First-principles data

- ZrSnS2Se2, nanosheet: HSE06 (remark: doubtful: the step to a band edge, which was taken from another method's bands, may not hold here) computed minimum vertical band gap 0.843 eV